DFT results

Sn2SeTe (space group R-3m) by DFT (LDA) => shear modulus (VRH average) 32.96 GPa, Young's modulus (Voigt–Reuss–Hill average) 82.44 GPa, second-order elastic constant C11 98.45 GPa, second-order elastic constant C12 26.05 GPa, second-order elastic constant C13 42.29 GPa, second-order elastic constant C33 77.86 GPa
In₃Ga₂AlN₆ (space group P3m1, trigonal) by GFN1-xTB (tight binding) => shear modulus (VRH average) 35.85 GPa, Young's modulus (Voigt–Reuss–Hill average) 94.49 GPa, second-order elastic constant C11 136.0 GPa, second-order elastic constant C12 60.52 GPa, second-order elastic constant C13 56.00 GPa, second-order elastic constant C33 162.5 GPa
FeBiCl (space group Pmn2₁, orthorhombic) by SevenNet-0 (machine-learned potential) (remark: doubtful: it relaxed to a cell whose proportions differ from the given one's by over 8%) => shear modulus (VRH average) 10.80 GPa, Young's modulus (Voigt–Reuss–Hill average) 28.15 GPa, Poisson's ratio ν_H in the Hill approximation 0.303, longitudinal sound velocity v_l (polycrystalline) 2.350 km/s, polycrystalline transverse sound velocity 1.249 km/s, Debye temperature Θ_D from the average sound velocity 144.0 K
Ge₁₁Sn₃ (space group Cm, monoclinic) by PET-OMAD-S (machine-learned potential) => shear modulus (VRH average) 30.37 GPa, Young's modulus (Voigt–Reuss–Hill average) 77.21 GPa, Poisson's ratio ν_H in the Hill approximation 0.271, empirical Vickers hardness estimate 4.586 GPa, longitudinal sound velocity v_l (polycrystalline) 4.215 km/s, polycrystalline transverse sound velocity 2.362 km/s
CaFeCoSb₂ (space group I4̄m2, tetragonal) by PET-OMat-S (machine-learned potential) (remark: not the ground state) => shear modulus (VRH average) 28.19 GPa, Young's modulus (Voigt–Reuss–Hill average) 74.77 GPa, second-order elastic constant C11 112.9 GPa, second-order elastic constant C12 35.03 GPa, second-order elastic constant C13 61.89 GPa, second-order elastic constant C33 106.2 GPa
Li₂TaSbO₆ (space group P4/m, tetragonal) by DFT-PBE => shear modulus (VRH average) 98.75 GPa, Young's modulus (Voigt–Reuss–Hill average) 243.4 GPa, second-order elastic constant C11 245.0 GPa, second-order elastic constant C12 120.5 GPa, second-order elastic constant C13 51.38 GPa
Co₃NiFe₄ (space group Im3̄m, cubic) by EAM (force field) => shear modulus (VRH average) 61.38 GPa, Young's modulus (Voigt–Reuss–Hill average) 164.6 GPa, second-order elastic constant C11 199.8 GPa, second-order elastic constant C12 158.8 GPa, second-order elastic constant C44 122.7 GPa, Poisson's ratio ν_H in the Hill approximation 0.341
In₃P₂As (space group P3m1, trigonal) by PBE+D3(BJ) => shear modulus (VRH average) 28.92 GPa, Young's modulus (Voigt–Reuss–Hill average) 74.89 GPa, second-order elastic constant C11 105.8 GPa, second-order elastic constant C12 41.81 GPa, second-order elastic constant C13 34.81 GPa, second-order elastic constant C33 113.1 GPa
NiCu7 (space group Fm-3m) by EAM (force field) => shear modulus (VRH average) 52.31 GPa, Young's modulus (Voigt–Reuss–Hill average) 139.9 GPa, second-order elastic constant C11 178.6 GPa, second-order elastic constant C12 125.9 GPa, second-order elastic constant C44 82.49 GPa
InGaBi₂ (space group R3̄m, rhombohedral) by PET-MAD-S 1.6 (machine-learned potential) => shear modulus (VRH average) 16.16 GPa, Young's modulus (Voigt–Reuss–Hill average) 43.32 GPa, second-order elastic constant C11 66.29 GPa, second-order elastic constant C12 30.44 GPa, second-order elastic constant C13 39.78 GPa, second-order elastic constant C33 55.09 GPa
pyrite-type CdSe2 (space group Pa-3) by DFT-PBEsol => shear modulus (VRH average) 19.32 GPa, Young's modulus (Voigt–Reuss–Hill average) 52.20 GPa, second-order elastic constant C11 80.56 GPa, second-order elastic constant C12 47.22 GPa, second-order elastic constant C44 21.32 GPa
TiWGe (space group P6̄2m, hexagonal) by PET-OMat-S (machine-learned potential) => shear modulus (VRH average) 71.24 GPa, Young's modulus (Voigt–Reuss–Hill average) 189.4 GPa, second-order elastic constant C11 293.9 GPa, second-order elastic constant C12 159.1 GPa, second-order elastic constant C13 141.2 GPa, second-order elastic constant C33 220.0 GPa
KLaZr₂O₆ (space group Fm3̄m, cubic) by MACE-MPA-0 (machine-learned potential) => shear modulus (VRH average) 84.47 GPa, Young's modulus (Voigt–Reuss–Hill average) 216.2 GPa, second-order elastic constant C11 325.8 GPa, second-order elastic constant C12 82.53 GPa, second-order elastic constant C44 65.94 GPa, Poisson's ratio ν_H in the Hill approximation 0.280
KSbS₂ (space group R3̄m, rhombohedral) by DFT (LDA) => shear modulus (VRH average) 27.71 GPa, Young's modulus (Voigt–Reuss–Hill average) 70.32 GPa, second-order elastic constant C11 91.64 GPa, second-order elastic constant C12 26.99 GPa, second-order elastic constant C13 35.41 GPa
LuAl₃O₆ (space group R3, rhombohedral) by SevenNet-0 (machine-learned potential) => shear modulus (VRH average) 97.62 GPa, Young's modulus (Voigt–Reuss–Hill average) 250.0 GPa, second-order elastic constant C11 360.1 GPa, second-order elastic constant C12 157.1 GPa, second-order elastic constant C13 102.7 GPa, second-order elastic constant C33 285.7 GPa
In₂TeSe (space group R3m, rhombohedral) by PET-OMAD-S+D3(BJ) (machine-learned potential) => shear modulus (VRH average) 15.52 GPa, Young's modulus (Voigt–Reuss–Hill average) 40.06 GPa, second-order elastic constant C11 60.96 GPa, second-order elastic constant C12 23.26 GPa, second-order elastic constant C13 17.22 GPa, second-order elastic constant C33 51.53 GPa